{"formula": "Pb3TeO4I2", "sg": "Amm2", "xc": "DFT (PBEsol)", "formation energy per atom [eV/atom]": -1.1}
{"formula": "Ca8Bi5S", "sg": "I-4", "case": "Pb substituting for Bi (site 1 of 2), 1 in 10", "xc": "DFT (LDA)", "substitutional energy [eV]": 1.2}
{"formula": "LaIr2Al3", "sg": "Cmcm", "case": "neutral Ir-on-Al antisite (9-fold site), 24-atom cell", "xc": "DFT (PBEsol)", "density of electronic states g(E) within roughly 0.4 eV on either side of the Fermi level [states/eV per atom]": 0.531}
{"formula": "NbS8TaW2", "sg": "P3m1", "case": "neutral Li at an interstitial site, supercell size: 36 atoms", "xc": "r²SCAN+rVV10", "largest atomic shift in the host crystal [Å]": 1.429}
{"formula": "TiTaW2", "sg": "Imm2", "case": "(010) surface, 6.8 Å film", "xc": "DFT (r2SCAN)", "surface energy per unit area [J/m2]": 2.9}
{"formula": "Al5As3Ga3P5", "sg": "Cm", "case": "Si incorporated on the Al sublattice (site 2 of 5), Si doping level: 20%", "xc": "DFT (r2SCAN)", "length of lattice vector a [Å]": 25.33, "lattice constant b [Å]": 3.951, "c-axis lattice parameter [Å]": 6.755, "mean dopant–neighbour distance over the 4 closest atoms [Å]": 2.332, "change in cell volume per atom [%]": -1.230}
{"formula": "AlGa3Sn4Te4", "sg": "Pm", "xc": "DFT (LDA)", "remark": "doubtful: it includes the strain energy of another functional's geometry", "E_mix (ref. GaSnTe and AlSnTe, both R-3m) [meV per atom]": -1.199}
{"formula": "AgAuCa6", "sg": "I4/mmm", "xc": "hybrid DFT (HSE06)", "remark": "doubtful: it includes the strain energy of another functional's geometry", "formation energy per atom [eV/atom]": -0.2}
{"formula": "Ge4Hf4Ni", "sg": "C2/m", "case": "vanadium incorporated on the Hf sublattice (14-fold site), 1-in-12 replacement", "xc": "SG4", "density of electronic states g(E) within roughly 0.4 eV on either side of the Fermi level [states/eV per atom]": 0.466}
{"formula": "wurtz-stannite Ag2GeHgS4", "sg": "Pmn21", "xc": "MACE-MPA-0 (machine-learned potential)", "mean atomic volume [Å3/atom]": 24}
{"formula": "Be2MgP2(11-20) surface", "sg": "P-3m1", "case": "t_film = 5.4 Å", "xc": "BLYP", "remark": "doubtful: it includes the strain energy of another functional's geometry", "surface energy per unit area [J/m2]": 0.7}
{"formula": "MnPt4Zn3", "sg": "Pmmm", "xc": "hybrid DFT (HSE06)", "density of electronic states g(E) within roughly 0.4 eV on either side of the Fermi level [states/eV per atom]": 0.183, "spin polarisation near the Fermi level [%]": -7.00, "GH [GPa]": 72.50, "VRH-averaged elastic modulus E [GPa]": 191.6, "maximum spin magnetic moment on a single atom [μ_B]": 4.393, "Poisson's ratio from the Hill-averaged bulk and shear moduli": 0.322}
{"formula": "Mn2TaTi3(110) surface", "sg": "P4/mmm", "case": "t_film = 8.4 Å", "xc": "DFT (r2SCAN)", "surface energy per unit area [J/m2]": 2.5}
{"formula": "IrLaSn3", "case": "(100)-oriented film, thickness t ≈ 10 Å (ordered-cell indices), Cd substitution at the outermost Sn sites", "xc": "DFT (PBEsol)", "calculated band gap [eV]": 0.0}
{"formula": "In4SrY3", "sg": "P4/mmm", "case": "neutral antisite Sr on the Y sublattice (site 3 of 3), 32-site supercell, all Δμ = 0 relative to the elemental phases", "xc": "TM", "remark": "doubtful: it includes the strain energy of another functional's geometry", "formation energy [eV]": 0.5}
{"formula": "Al4AuBa2In3", "sg": "P-4m2", "case": "neutral vacancy on the Ba sublattice, supercell size: 30 atoms", "xc": "hybrid DFT (HSE06)", "density of electronic states g(E) within roughly 0.4 eV on either side of the Fermi level [states/eV per atom]": 0.344}
{"formula": "hexagonal GaTe", "sg": "P63/mmc", "case": "Sn substituting for Te, 1 in 16", "xc": "BEEF-vdW", "substitutional energy [eV]": 1.8}
{"formula": "Ga3RhSc2", "sg": "P63/mmc", "xc": "r²SCAN+rVV10", "density of electronic states g(E) within roughly 0.4 eV on either side of the Fermi level [states/eV per atom]": 0.535}
{"formula": "Mo2S8TaV", "sg": "P-6m2", "case": "neutral vacancy on the S sublattice (site 1 of 4), 36-site supercell, all Δμ = 0 relative to the elemental phases", "xc": "r²SCAN+D3(BJ)", "remark": "doubtful: it includes the strain energy of another functional's geometry", "formation energy [eV]": 3.4}
{"formula": "Ge3SiTiW(100) surface", "sg": "C2", "case": "t_film = 4.2 Å", "xc": "r²SCAN+SOC", "remark": "doubtful: it includes the strain energy of another functional's geometry", "surface energy per unit area [J/m2]": 1.1}
{"formula": "wolframite-type indium niobate(001) surface", "case": "t_film = 10.3 Å", "xc": "DFT (r2SCAN)", "remark": "doubtful: it includes the strain energy of another functional's geometry", "surface energy per unit area [J/m2]": 1.4}
{"formula": "AuBr2ClK4", "sg": "P2/m", "xc": "DFT (r2SCAN)", "average distance from K to its 6 nearest neighbors [Å]": 3.275}
{"formula": "Zr2Ru3NiSi2Ge", "sg": "Amm2", "xc": "MS1", "formation energy per atom [eV/atom]": -0.6}
{"formula": "LaO4Sc2", "sg": "Fd-3m", "xc": "DFT (LDA)", "density of electronic states g(E) within roughly 0.4 eV on either side of the Fermi level [states/eV per atom]": 0.411}
{"formula": "Al3Pt4Sc", "sg": "R-3m", "case": "neutral vacancy on the Sc sublattice, supercell size: 32 atoms", "xc": "N12", "density of electronic states g(E) within roughly 0.4 eV on either side of the Fermi level [states/eV per atom]": 0.369}
{"formula": "PtZn3", "sg": "Pmmn", "case": "(100) surface, 6.5 Å film", "xc": "OFR2", "remark": "doubtful: it includes the strain energy of another functional's geometry", "surface energy per unit area [J/m2]": 1.1}
{"formula": "Bi2La3S(11-20) surface", "sg": "P-3m1", "case": "t_film = 8.9 Å", "xc": "DFT (r2SCAN)", "surface energy per unit area [J/m2]": 0.9}
{"formula": "Al3HfIr4", "sg": "P4/mmm", "case": "neutral antisite Al on the Hf sublattice, 32-site supercell, all Δμ = 0 relative to the elemental phases", "xc": "SevenNet-0 (machine-learned potential)", "formation energy [eV]": 0.2}
{"formula": "AuO2Rb5Te", "sg": "P4/mmm", "xc": "hybrid DFT (HSE06)", "GH [GPa]": 9.70, "VRH-averaged elastic modulus E [GPa]": 25.23, "elastic stiffness coefficient c11 [GPa]": 37.49, "elastic stiffness coefficient c12 [GPa]": 8.34, "elastic stiffness coefficient c13 [GPa]": 13.66, "elastic stiffness coefficient c33 [GPa]": 46.24}
{"formula": "S2Sn6Te7", "sg": "P1", "xc": "PET-OMAD-S (machine-learned potential)", "remark": "doubtful: it includes the strain energy of another functional's geometry", "formation energy per atom [eV/atom]": -0.2}
{"formula": "ordered Zr0.6Ti0.4S2", "sg": "C2/m", "case": "free-standing 2D crystal, layer count 1", "xc": "rVV10", "reciprocal of the direction-averaged inverse hole effective mass [m_0]": 0.230}
{"formula": "BrCaHS(11-20) surface", "sg": "P63mc", "case": "t_film = 8.7 Å", "xc": "DFT (LDA)", "electron affinity χ [eV]": 2.8}